Simulation summary

We ran PBE0@PBE on Bi₅Sb₃Se₁₂ (#6) and found that its theoretical VBM–CBM gap is 2.0 eV.
We ran DFT-PBEsol on L12 Pt₃Ag and found that its enthalpy of formation is 0.0 eV per atom.